* H2PO4⁻-assisted reaction Si(OSiH3)F2-OSiH3 + H2O (aq, Si-O cleavage, SiO2 cluster model), with 3 extra explicit water molecules and 1 M etchant, via an associative route: PBE0-D3(BJ)/SMD//B3LYP-D4 (remark: this method missed its lab check) Gibbs energy of the product complex relative to the separated reactants (25 °C) 20.8 kJ/mol
* N occupying the oxygen site in a-InGaZnO4, O site with initial bond lengths O–In = 2.06, 2.21, 2.24 Å and O–Zn = 2.16 Å: HISS (remark: a learned potential made the glass; not checked against measurements, and a related check on crystals missed; a single hole may be bound too weakly; one site in one model) transition level below conduction band (+1/0) 2.15 eV, transition level above valence band (+1/0) 1.30 eV
* amorphous oxide with a metal composition of In:Ga:Zn = 2:2:1, In atom (bonded to 6 O; 2.55 Å from the defect) at interstitial H (charge +1; as a hydroxyl; nearest metals Ga at 2.5 Å, Ga at 2.5 Å, In at 2.6 Å, Ga at 2.7 Å and In at 3.1 Å): r²SCAN (remark: such values missed their lab check, which had only other elements; a learned potential made the glass) quadrupole coupling C_Q of ¹¹⁵In -343 MHz, field-gradient asymmetry η 0.32
* gas-phase reaction SiHMe3 → SiMe3 + H: a collision-limit estimate on CCSD(T)//PBE0-D3(BJ) (remark: not checked against measurements) log10 of an upper bound on the high-pressure rate constant in s⁻¹ (200 °C) -26.7, log10 of an upper bound on the high-pressure rate constant in s⁻¹ (300 °C) -19.1, log10 of an upper bound on the high-pressure rate constant in s⁻¹ (400 °C) -13.7
* Zr(C5H7O2)(OH)(H2O)4²⁺ (aq), pentagonal bipyramidal, singlet, ligand bound by 2 carbonyl O; ligand, in any protonation state: acetylacetonate: ωB97M-V/SMD//B3LYP-D4 with no outer waters intrinsic atomic orbital charge on Zr 1.77 e, intrinsic atomic orbital charge on the acetylacetonate ligand -0.27 e, mean intrinsic atomic orbital charge per water ligand 0.20 e, intrinsic atomic orbital charge on the hydroxide ligand -0.32 e, intrinsic atomic orbital charge on the most positive H 0.449 e
* an extra Mo atom in amorphous silicon oxycarbide with 9% C and no H, mean over cells' lowest sites: r²SCAN (remark: not checked against measurements; the glass is a bond-switching model) transition level above valence band (+2/+1) 1.55 eV, transition level above valence band (+1/0) 2.27 eV
* SiO2 film on a relaxed Si0.75Ge0.25(001) substrate, O atom (bonded to 2 Si at 1.61 to 1.62 Å with an angle of 158°; 0.2 Å into the Si0.75Ge0.25 from the interface) in a stack: r2SCAN ΔSCF on HSE06 geometries (remark: atoms' shifts narrowly missed their lab check; one small model of the interface; the alloy is an ordered stand-in; includes this model's interface dipole) core-level O 1s binding-energy shift (relative to the mean line inside the amorphous SiO2) -1.37 eV
* rhombohedral Be17Ti2 in R-3m, r2SCAN lattice parameters and atomic positions: HSE ballistic conductance per area (across the (0001) plane) 0.408 ×10¹⁵ S/m², ballistic conductance per area (across the (10-10) plane) 0.429 ×10¹⁵ S/m², ballistic conductance per area (across the (11-20) plane) 0.422 ×10¹⁵ S/m², ballistic conductance per area (across the (10-11) plane) 0.421 ×10¹⁵ S/m²
* a-CaMgSi2O6: HSE06 on r2SCAN+rVV10 cells (remark: a learned potential made the glass) calculated gap with tail states 5.90 eV
* reaction Si(CH3)3(N(C(CH3)(NCH3))(CH3))* → Me-amd* + Si(CH3)3* on Ir(111), Me-amd: N,N'-dimethylacetamidinate: harmonic transition-state theory on r2SCAN+rVV10//rev-vdW-DF2 (remark: the same calculation in rev-vdW-DF2 missed its lab check on barriers) log10 of the forward rate constant in s⁻¹ (200 °C) 3.7, log10 of the forward rate constant in s⁻¹ (300 °C) 5.4, log10 of the forward rate constant in s⁻¹ (400 °C) 6.6, log10 of the backward rate constant in s⁻¹ (300 °C, per site at unit coverages) -6.5, log10 of the reaction probability per collision from the gas (300 °C) 0.0
* gas-phase reaction Ti(NEtMe)4 → Ti(NHMe)(NEtMe)3 + C2H4: r2SCAN-D4//PBE0-D3(BJ) (remark: not checked against measurements) activation enthalpy at 298 K (one step) 255.2 kJ/mol
* α-AlF3(01-12) with a single AlF3 ad-unit, ligand transfer F* + SiCl4 → Cl* + SiFCl3, which hands Cl to the added Al atom (originally bonded to 5 F; already with 2 Cl in place of as many F), simulation cell with a 1.92 nm² cross-section parallel to the surface: r2SCAN+rVV10 zero-point correction to the activation barrier (from the adsorbed state) -0.01 eV, zero-point correction to the transition-state energy (relative to the separated reactants) 0.02 eV, zero-point correction to the adsorption energy before reaction 0.03 eV
* La-doped wurtzite Al0.75Sc0.25N with La on 2.08% of cation sites, cell and ions relaxed to zero stress, single Al35Sc12LaN48 SQS cell: GGA-PBEsol static permittivity perpendicular to c (at fixed strain) 10.07, static permittivity along c (at fixed strain) 13.42
* a single C adatom on W(100): transition-state theory on r2SCAN+rVV10 (remark: this method missed its lab check on barriers; the slab's magnetism may be an artefact) rate per path of hopping in the easiest direction (25 °C) 4.3e-19 s⁻¹, rate per path of hopping in the easiest direction (100 °C) 8.8e-13 s⁻¹, rate per path of hopping in the easiest direction (250 °C) 1.4e-05 s⁻¹, rate per path of hopping in the easiest direction (400 °C) 0.14 s⁻¹
* gas-phase reaction Pd(dmap)2 → Pd(dmap) + dmap, dmap: 1-dimethylamino-2-propoxo: a collision-limit estimate on CCSD(T)//PBE0-D3(BJ) (remark: not checked against measurements) log10 of an upper bound on the high-pressure rate constant in s⁻¹ (200 °C) -26.5, log10 of an upper bound on the high-pressure rate constant in s⁻¹ (300 °C) -17.9, log10 of an upper bound on the high-pressure rate constant in s⁻¹ (400 °C) -11.9
* abstraction reaction Nb(CH3)3Cl2 + H → Nb(CH3)3Cl + HCl in the gas phase: PW6B95-D3(BJ)//ωB97X-D3(BJ) (remark: the same calculation in ωB97M-V missed its lab check on transition metals' reaction enthalpies) reaction enthalpy at 298 K -53.6 kJ/mol